Computed values

Formula, Space group, Case, Method, Remark, Result
Pd4Au2Ag, P1, "neutral Au vacancy (next to 2 Ag, 2 Au and 8 Pd), 28-atom cell", r2SCAN meta-GGA, -, density of states within about 0.4 eV of the Fermi level 1.024 states/eV per atom
ZrIrCoZn, F-43m, "Fe substituting for Ir, 1 in 8", DFT (PBEsol), -, density of states within about 0.4 eV of the Fermi level 0.449 states/eV per atom
intermetallic HfNiAl5, "P4/mmm, #123", "point defect Zr_Hf, substituted fraction x = 1/4", r2SCAN meta-GGA, -, density of states within about 0.4 eV of the Fermi level 0.348 states/eV per atom
intermetallic La2NiZn3, "Pmm2, #25", "point defect Cd_Zn (next to 1 Ni and 2 Zn), substituted fraction x = 1/12", DFT (PBEsol), -, density of states within about 0.4 eV of the Fermi level 0.788 states/eV per atom
T2-phase Ta5B2Ge, -, -, HSE06 hybrid DFT, -, density of states within about 0.4 eV of the Fermi level 0.258 states/eV per atom
IrRh2Co3Ni2, C2/m, -, BEEF-vdW, -, density of states within about 0.4 eV of the Fermi level 1.398 states/eV per atom; spin polarisation near the Fermi level -31.43 %; largest spin moment on one atom 1.683 μB
intermetallic PtNi5Ga2, "I4/mmm, #139", "point defect Cu_Pt, substituted fraction x = 1/4", DFT (PBEsol), -, density of states within about 0.4 eV of the Fermi level 0.960 states/eV per atom; spin polarisation near the Fermi level -23.29 %; net spin moment of the cell 4.895 μB; largest spin moment on one atom 0.287 μB
intermetallic CaCu4In, "F-43m, #216", -, DFT (PBEsol), -, density of states within about 0.4 eV of the Fermi level 0.434 states/eV per atom
intermetallic Co2CuAl2, "I4/mmm, #139", -, DFT-LDA, -, density of states within about 0.4 eV of the Fermi level 0.769 states/eV per atom; spin polarisation near the Fermi level -51.14 %; largest spin moment on one atom 1.156 μB
Ta8RuAlC6, P-6m2, "Sc substituting for Ta (site 2 of 4), 12.5% Sc", HSE06 hybrid DFT, -, density of states within about 0.4 eV of the Fermi level 0.292 states/eV per atom
intermetallic RuNiAl12, "Amm2, #38", -, r2SCAN+SOC, -, density of states within about 0.4 eV of the Fermi level 0.373 states/eV per atom
LuB2C, "Pbam, #55", "point defect N_C, substituted fraction x = 1/8", r2SCAN+SOC, -, density of states within about 0.4 eV of the Fermi level 0.180 states/eV per atom
intermetallic Cu11In9, "P2/m, #10", "point defect Pb_In (site 1 of 5), substituted fraction x = 1/18", vdW-DF2, -, density of states within about 0.4 eV of the Fermi level 0.265 states/eV per atom
intermetallic VRhNi2, "P4/mmm, #123", -, MGGAC, -, density of states within about 0.4 eV of the Fermi level 0.975 states/eV per atom
intermetallic NbRuPt2, "P4/mmm, #123", -, DFT (PBEsol), -, density of states within about 0.4 eV of the Fermi level 0.574 states/eV per atom; shear modulus (Hill average) 158.1 GPa; Young's modulus (Hill average) 402.4 GPa; elastic constant C11 450.7 GPa; elastic constant C12 222.9 GPa; elastic constant C13 211.8 GPa
magnesium gold germanide (Mg3Au2Ge4), "C2/m, #12", -, DFT-LDA, doubtful, density of states within about 0.4 eV of the Fermi level 0.305 states/eV per atom
intermetallic Pd2PtSn4, "C2/m, #12", -, r2SCAN meta-GGA, -, density of states within about 0.4 eV of the Fermi level 0.330 states/eV per atom
PtCu6, I4/mmm, "neutral Pt vacancy, 35-atom cell", DFT (PBEsol), -, density of states within about 0.4 eV of the Fermi level 0.360 states/eV per atom
uranium cobalt germanide (U2Co3Ge), "P63/mmc, #194", -, AM05, -, density of states within about 0.4 eV of the Fermi level 1.659 states/eV per atom; largest spin moment on one atom 0.001 μB
Ti2Nb2GaC3, P63/mmc, "Zr substituting for Ti, 8.33% Zr", DFT (PBEsol), -, density of states within about 0.4 eV of the Fermi level 0.451 states/eV per atom
intermetallic MgCu4Bi, "F-43m, #216", -, HISS, -, density of states within about 0.4 eV of the Fermi level 0.261 states/eV per atom; shear modulus (Hill average) 32.42 GPa; Young's modulus (Hill average) 86.49 GPa; elastic constant C11 118.5 GPa; elastic constant C12 70.91 GPa; elastic constant C44 39.87 GPa
iron aluminum germanide (Fe6AlGe), "P-6m2, #187", "neutral point defect V_Fe (site 1 of 2), cell size N_atoms = 24", DFT-LDA, -, density of states within about 0.4 eV of the Fermi level 0.915 states/eV per atom; spin polarisation near the Fermi level -33.79 %; net spin moment of the cell 36.52 μB; largest spin moment on one atom 2.251 μB
intermetallic Cu5In, "P-62m, #189", "point defect Pb_In, substituted fraction x = 1/6", SOGGA11, -, density of states within about 0.4 eV of the Fermi level 0.307 states/eV per atom
iron aluminum germanide (FeAlGe), "I4mm, #107", "point defect Sb_Ge, substituted fraction x = 1/9", mBEEF, -, density of states within about 0.4 eV of the Fermi level 0.181 states/eV per atom; spin polarisation near the Fermi level 94.65 %; net spin moment of the cell 10 μB; largest spin moment on one atom 1.366 μB
cobalt zirconium silicide (Co2ZrSi2), "I4/mmm, #139", "vanadium dopant on a Zr site, substituted fraction x = 1/5", DFT-LDA, -, density of states within about 0.4 eV of the Fermi level 0.666 states/eV per atom; spin polarisation near the Fermi level 0.81 %; net spin moment of the cell 0.163 μB; largest spin moment on one atom 0.160 μB
Pd, -, -, HISS, -, density of states within about 0.4 eV of the Fermi level 1.338 states/eV per atom
tantalum molybdenum gallium carbide (TaMo7Ga4C4), "P-6m2, #187", intermediate pair, HSE06 hybrid DFT, -, density of states within about 0.4 eV of the Fermi level 0.444 states/eV per atom
strontium copper oxide (Sr2CuO3), "Immm, #71", -, rev-vdW-DF2, -, density of states within about 0.4 eV of the Fermi level 0.128 states/eV per atom
yttrium iridium aluminum silicide (YIrAl4Si2), "P4/mmm, #123", -, DFT (PBEsol), -, density of states within about 0.4 eV of the Fermi level 0.324 states/eV per atom
intermetallic ZrPd4Zn5, "P4/mmm, #123", "neutral point defect V_Zr, cell size N_atoms = 40", HSE06 hybrid DFT, -, density of states within about 0.4 eV of the Fermi level 0.367 states/eV per atom
intermetallic MnCo3Ga4, "P4/mmm, #123", "point defect Ir_Co (8-fold site), substituted fraction x = 1/12", r2SCAN meta-GGA, "doubtful: the cells may be in different spin or electronic states, so their differences needn't come from the stated change", density of states within about 0.4 eV of the Fermi level 0.454 states/eV per atom; spin polarisation near the Fermi level -8.24 %; net spin moment of the cell 16.27 μB
Nb4IrPd3Si4, Pm, "Zr substituting for Nb (site 3 of 4), 1 in 8", DFT (PBEsol), -, density of states within about 0.4 eV of the Fermi level 0.528 states/eV per atom